{"compound": "the gas-phase dissociation RhCp(PF3) → RhCp + PF3", "method": "PBE0-D3(BJ)//ωB97X-D3(BJ)", "remark": "not checked against measurements; a ground state's spin is unsure", "bond dissociation energy at 0 K [eV]": 1.93}
{"compound": "gas-phase YCl3(OH2) fragmenting into YCl2(OH2) and atomic chlorine", "method": "CCSD(T)//ωB97X-D3(BJ)", "remark": "not checked against measurements", "bond dissociation energy at 0 K [eV]": 5.60}
{"compound": "gas-phase dissociation SnMe(OMe) → Sn(OMe) + CH3", "method": "ωB97M-V//ωB97X-D3(BJ)", "remark": "not checked against measurements", "bond dissociation energy at 0 K [eV]": 2.49}
{"compound": "gas-phase TaO2Br fragmenting into TaOBr and atomic oxygen", "method": "PBE0-D3(BJ)//ωB97X-D3(BJ)", "remark": "not checked against measurements; a ground state's spin is unsure", "bond dissociation energy at 0 K [eV]": 6.79}
{"compound": "gas-phase dissociation Co(allyl)(CO)2 → Co(allyl)(CO) + CO", "method": "ωB97M-V//ωB97X-D3(BJ)", "remark": "not checked against measurements; the double hybrid and the other functionals disagree", "bond dissociation energy at 0 K [eV]": 1.33}
{"compound": "gas-phase SeOBr2 fragmenting into SeOBr and atomic bromine", "method": "CCSD(T)//ωB97X-D3(BJ)", "remark": "not checked against measurements", "bond dissociation energy at 0 K [eV]": 1.66}
{"compound": "vapor-phase Pt(C2H4)(CO)3 splitting into neutral Pt(CO)3 and C2H4 fragments", "method": "r2SCAN-D4//ωB97X-D3(BJ)", "remark": "not checked against measurements", "bond dissociation energy at 0 K [eV]": 0.43}
{"compound": "the gas-phase dissociation RhCl(PF3) → Rh(PF3) + Cl", "method": "ωB97M-V//ωB97X-D3(BJ)", "remark": "not checked against measurements; a ground state's spin is unsure", "bond dissociation energy at 0 K [eV]": 3.10}
{"compound": "vapor-phase CH3CCl3 splitting into neutral CCl3 and CH3 fragments", "system": "parent molecule: 1,1,1-trichloroethane", "method": "r2SCAN-D4//ωB97X-D3(BJ)", "remark": "not checked against measurements", "bond dissociation energy at 0 K [eV]": 3.25}
{"compound": "vapor-phase MnBr(CO)3 splitting into neutral MnBr(CO)2 and CO fragments", "method": "ωB97M-V//ωB97X-D3(BJ)", "remark": "not checked against measurements", "bond dissociation energy at 0 K [eV]": 0.55}
{"compound": "gas-phase CFCl2 fragmenting into CFCl and atomic chlorine", "method": "ωB97M-V//ωB97X-D3(BJ)", "remark": "not checked against measurements", "bond dissociation energy at 0 K [eV]": 2.48}
{"compound": "the gas-phase dissociation Ga(NH2) → Ga + NH2", "method": "r2SCAN-D4//ωB97X-D3(BJ)", "remark": "not checked against measurements", "bond dissociation energy at 0 K [eV]": 3.57}
{"compound": "gas-phase dissociation TiCp2Me → TiCp2 + CH3", "method": "r2SCAN-D4//ωB97X-D3(BJ)", "remark": "not checked against measurements", "bond dissociation energy at 0 K [eV]": 2.06}
{"compound": "the gas-phase dissociation Rh(thd)(CO)2 → Rh(thd)(CO) + CO", "system": "thd: 2,2,6,6-tetramethyl-3,5-heptanedionato", "method": "ωB97M-V//ωB97X-D3(BJ)", "remark": "not checked against measurements", "bond dissociation energy at 0 K [eV]": 2.03}
{"compound": "the gas-phase dissociation SnH3(NH2) → SnH3 + NH2", "method": "PBE0-D3(BJ)//ωB97X-D3(BJ)", "remark": "not checked against measurements", "bond dissociation energy at 0 K [eV]": 3.02}
{"compound": "the gas-phase dissociation HMe-amd → CH3NC(CH3)NH + CH3", "system": "parent molecule: N,N'-dimethylacetamidine", "method": "B2GP-PLYP-D3(BJ)//ωB97X-D3(BJ)", "remark": "not checked against measurements", "bond dissociation energy at 0 K [eV]": 3.36}
{"compound": "the gas-phase dissociation SiCl3(dmae) → SiCl3 + dmae", "system": "dmae: 2-dimethylaminoethoxo", "method": "B2GP-PLYP-D3(BJ)//ωB97X-D3(BJ)", "remark": "not checked against measurements", "bond dissociation energy at 0 K [eV]": 5.15}
{"compound": "gas-phase SrCl2 fragmenting into SrCl and atomic chlorine", "method": "PBE0-D3(BJ)//ωB97X-D3(BJ)", "remark": "not checked against measurements", "bond dissociation energy at 0 K [eV]": 4.78}
{"compound": "gas-phase SnH2Br fragmenting into SnH2 and atomic bromine", "method": "CCSD(T)//ωB97X-D3(BJ)", "remark": "not checked against measurements", "bond dissociation energy at 0 K [eV]": 2.24}
{"compound": "gas-phase SbOBr fragmenting into SbBr and atomic oxygen", "method": "CCSD(T)//ωB97X-D3(BJ)", "remark": "not checked against measurements", "bond dissociation energy at 0 K [eV]": 4.49}
{"compound": "gas-phase dissociation MoO2(OEt) → MoO2 + OEt", "method": "ωB97M-V//ωB97X-D3(BJ)", "remark": "not checked against measurements; a structure keeps a stray imaginary mode", "bond dissociation energy at 0 K [eV]": 4.39}
{"compound": "gas-phase dissociation nBuNH2 → CH3CH2CH2CH2NH + H", "system": "parent molecule: butylamine", "method": "B2GP-PLYP-D3(BJ)//ωB97X-D3(BJ)", "remark": "not checked against measurements", "bond dissociation energy at 0 K [eV]": 4.12}
{"compound": "gas-phase MgCl(NH2) fragmenting into Mg(NH2) and atomic chlorine", "method": "B2GP-PLYP-D3(BJ)//ωB97X-D3(BJ)", "remark": "not checked against measurements", "bond dissociation energy at 0 K [eV]": 4.79}
{"compound": "gas-phase dissociation YMe2(OH) → YMe(OH) + CH3", "method": "ωB97M-V//ωB97X-D3(BJ)", "remark": "not checked against measurements", "bond dissociation energy at 0 K [eV]": 2.86}